DFT results

Al3Nb in #139, gold diffusing by the vacancy mechanism, replacing aluminum, with an aluminum-site vacancy as its partner | r²SCAN (remark: not checked against measurements; activation energies built on it missed their lab check) | migration energy in the (001) plane 1.65 eV | upper bound on the migration barrier for three-dimensional diffusion 1.89 eV | highest saddle-point energy for solute jumps, relative to the most stable solute–vacancy pair 1.65 eV
ZrSi2 in #63, migration of the rhenium interstitial, lattice parameters ordered b > a > c | PBEsol on r2SCAN geometries (remark: not checked against measurements) | migration energy in the (010) plane 3.52 eV | upper bound on the migration barrier for three-dimensional diffusion 6.11 eV | formation energy of the highest transition state for Re migration, referenced to bulk Re 4.38 eV
diffusion of the pair of substitutional Zr and a vacancy on Si sites along the (211) twin boundary in C11b WSi2 | GGA-PBEsol (remark: not checked against measurements) | Em along [1-20] 3.81 eV | Em along [21-5] 3.81 eV | lowest activation energy for migration along the boundary minus that in the bulk 2.09 eV
Ru in #194, potassium diffusing by the vacancy mechanism, replacing ruthenium, with a ruthenium-site vacancy as its partner | PBEsol on r2SCAN geometries (remark: not checked against measurements) | 3D migration barrier 2.79 eV | highest saddle-point energy for solute jumps, relative to the most stable solute–vacancy pair 2.79 eV | solute–vacancy binding energy (positive = attractive) 1.61 eV